In2Ga2AsSb3 [#166], -1.5% uniaxial strain along [0001] | PBEsol | volume: 24.0 A^3/atom
CdAl2O4 [#11], +1% biaxial strain in the (001) plane | PET-MAD-S 1.6 (machine-learned potential) | volume: 10.4 A^3/atom